{"compound": "pristine α-Al₂O₃(0001)", "system": "surface Al atom (bonded to 3 O, and to O of the adsorbate; 0.4 Å above the adsorbate-free surface's top heavy atom) beside reacted AlMe2(OiPr) (split into C4H10AlO (on Al and O) and CH3 (on Al)), θ = 0.73 nm⁻²", "method": "r2SCAN ΔSCF on r2SCAN+rVV10 geometries", "remark": "its lab check passed, but had no case like this; other products may be lower", "core-level Al 2p3/2 binding-energy shift (relative to the substrate's own line) [eV]": 0.24, "initial-state part of the Al 2p3/2 shift (relative to the substrate's own line) [eV]": -0.08, "final-state (screening) part of the Al 2p3/2 shift (relative to the substrate's own line) [eV]": 0.32}
{"compound": "bare (110) face of RuAl", "system": "surface Al atom (bonded to 6 Ru and 3 Al, and to Cl of the adsorbate; level with the adsorbate-free surface's top heavy atom) beside reacted AlCl3 (split into AlCl2 (on Ru) and Cl (on Al and Ru)), θ = 1.00 nm⁻²", "method": "RPBE ΔSCF on r2SCAN+rVV10 geometries", "remark": "its lab check passed, but had no case like this; other products may be lower", "core-level Al 2p3/2 binding-energy shift (relative to the substrate's own line) [eV]": 0.81}